First-principles data

Q: What does GGA-PBEsol give for Hg$_{3}$In$_{6}$P$_{5}$S$_{4}$ [I$\bar{4}$m2, no. 119]?
A: The crystal density is 5.63 g/cc, the ΔE vs. competing phases is 84 meV atom⁻¹ and the total DOS at the Fermi energy is 0.18 per eV per atom.

Q: What does Boltzmann equation in r2SCAN give for AgZn$_{2}$BO$_{4}$ [I$\bar{4}$2m, no. 121]?
A: The proportion of the phonon thermal conductivity due to interband tunnelling at 300 K in r2SCAN is 3.00 %, the ratio of κ$_{L}$ in the most conductive direction to that in the least conductive at 300 K (Boltzmann transport, r²SCAN) is 1.38, the worst-direction phonon thermal conductivity k$_{ph}$ at 300 K (Boltzmann transport, r2SCAN) is 5.32 W/m·K, the mean relative phonon linewidth at 300 K (r2SCAN) is 2.0 % and the average κ$_{L}$ at 300 K (BTE, r2SCAN) is 6.65 W/m·K.